S-covered Rh(111) at a coverage of 8.0 S atoms/nm², starting from the clean surface, reaction 1/2 S2(g) → S(surface), in-plane supercell area: 0.75 nm2 / rev-vdW-DF2//r2SCAN+rVV10 (remark: r2SCAN+rVV10 missed its lab check; r2SCAN+rVV10's magnetism here may be an artefact) / mean reaction energy (from zero up to this coverage) -2.55 eV / mean reaction energy (from 5.4 per nm² up to this coverage) -1.54 eV